formula	space group	system	theory	remark	result
In₃FeZr₂	P6₃/mmc, No. 194	on the lattice of Zr2FeAl3	LDA	-	electronic density of states near the Fermi level (within about 0.4 eV) 0.835 states/eV per atom
GaCa₂Te₄	P2₁/m, No. 11	on the lattice of Ba2GaTe4	HSE06	-	electronic density of states near the Fermi level (within about 0.4 eV) 0.053 states/eV per atom
CoAl2	Fddd	on the lattice of CoCd2	r2SCAN	-	electronic density of states near the Fermi level (within about 0.4 eV) 0.660 states/eV per atom; spin polarization around the Fermi energy -44.23 %; largest on-site spin moment 1.413 Bohr magnetons
Ni3AuSn2	P6/mmm	P6/mmm order with 33% unlike pairs	r2SCAN	doubtful	electronic density of states near the Fermi level (within about 0.4 eV) 0.534 states/eV per atom; relative energy taking the P6/mmm atomic ordering with 67% unlike-species pairs as zero -22.12 meV/atom